Task: estimate the RPBE at r2SCAN's lattice result for a H_i-O_i pair in bixbyite indium(III) oxide (charge state +1, C1 symmetry).
Answer: bond length H-O (the shortest at the defect, 80-site cell, one k-point) 1.038 Å, distance H···O (to the nearest acceptor that the defect's H faces, 80-site cell, one k-point) 1.441 Å and bond length O-H (the 2nd shortest at the defect, 80-site cell, one k-point) 1.441 Å